RPBE run on interstitial C at the asymmetric 40.5° grain boundary (5 -14 3)/(-5 -13 6) (Σ23) in bcc Mo, site ranked 61 of 82 from the most stable by a learned potential, 0.66 solute atoms per nm² (remark: not checked against measurements) finished: segregation energy relative to the most stable bulk Mo site (negative = bound) = -0.47 eV